Calculated properties

Within LAK on r2SCAN geometries, the F-43m InSb host with nitrogen incorporated at 1.56% of the antimony lattice positions (2.3×10²⁰ cm⁻³) (periodic array of neutral dopants, at the undoped r2SCAN+rVV10 lattice, no spin-orbit coupling) (remark: not checked against measurements; the doped cell's gap is inverted; the doped cell is a semimetal) is found to have a shift on doping of the lowest level into which the conduction band edge splits of -0.436 eV, a spectral weight of the lowest level into which the conduction band edge splits of 52 %, a shift on doping of the second-lowest level into which the conduction band edge splits of 0.322 eV and a spectral weight of the second-lowest level into which the conduction band edge splits of 42 %. Te-substituted AlAs (F-43m, As-site dopant fraction 6.25%, dopant concentration 1.4×10²¹ cm⁻³) (periodic array of neutral dopants, at the undoped r2SCAN lattice, no spin-orbit coupling) was studied in DFT-r2SCAN (remark: not checked against measurements), where its shift on doping of the lowest level into which the conduction band edge splits equals -0.287 eV, its spectral weight of the lowest level into which the conduction band edge splits equals 33 %, its shift on doping of the second-lowest level into which the conduction band edge splits equals 0.013 eV and its spectral weight of the second-lowest level into which the conduction band edge splits equals 67 %.